First-principles data

formula, case, theory, remark, "average E_seg per solute atom with respect to the preferred site in bulk Cu, negative if bound [eV]"
S at the (3 -4 0)/(2 -11 10) Σ75 asymmetric GB (52.2°) of fcc Cu, "most stable arrangement found, 8.34 solute atoms per nm²", PBEsol, not checked against measurements; the solute changed the boundary's structure; a lower structure may exist, -1.03